Computed values

LDA gives KSrTlCl6 [P312] an electron effective mass of 0.79 electron masses.
HSE06 gives LaAg4In [F-43m] a calculated band gap of 0.25 eV.
PBEsol gives stannite CdCu₂GeS₄ a hole mass (harmonic mean over directions) of 0.225 m_e, a shear modulus (Hill average) of 29.19 GPa, a Young's modulus (Hill average) of 78.09 GPa, an elastic constant C11 of 106.0 GPa and an elastic constant C12 of 71.85 GPa.
revTPSS predicts that SnTiHfO₆ [P312] has a hole mass (harmonic mean over directions) of 1.162 m_e.
PBEsol predicts that Mn2As [P4/nmm] (+3% uniaxial strain along [100]) has a magnetic moment of 1.62 μB per atom.
PET-OMAD-S (machine-learned potential) predicts that ordered CuGa₀.₅Al₀.₅O₂ [P3̄m1] (at 12 GPa) has a volume of 9.8 Å³ per atom.
GFN1-xTB (tight binding) predicts that ordered Si₀.₅Sn₀.₅ [Imm2] (uniaxially strained by -3% along [001]) has a volume of 28.5 Å³ per atom.
PBEsol predicts that In2Al2P3Bi [Amm2] has a volume of 25.4 Å³ per atom.
HISS+SOC gives WNbO₅ [Amm2] a density of states within about 0.2 eV of the Fermi level of 0.150 states/eV per atom.
HSE06 gives BaPdRhGe2 [I-4m2] (remark: doubtful: it includes the strain energy of another functional's geometry) a formation energy of -0.77 eV per atom.
r²SCAN predicts that NbAl₃O₇ [Cmcm] has a volume of 12.4 Å³ per atom.
r²SCAN gives InIrY₂ [P4/mmm] a calculated band gap of 0.00 eV.
PBEsol predicts that AgSbAs2 [I-42d] has a volume of 26.8 Å³ per atom.
MACE-MPA-0 (machine-learned potential) predicts that ScSrAs [P4/nmm] has a shear modulus (Hill average) of 17.10 GPa, a Young's modulus (Hill average) of 41.40 GPa, an elastic constant C11 of 71.77 GPa, an elastic constant C12 of 21.47 GPa, an elastic constant C13 of 13.14 GPa and an elastic constant C33 of 20.05 GPa.
r²SCAN gives ordered Hg₀.₈Zn₀.₂S₀.₈Se₀.₂ [R3m] a lowest optical phonon at the zone centre (negative if imaginary) of 18.54 cm⁻¹.
LDA predicts that PbSe₂ [Pa3̄] (biaxially strained by +1.2% in the (111) plane) has an energy relative to the unstrained cell of 0.616 meV/atom and a mean in-plane stress, positive in tension of 0.283 GPa.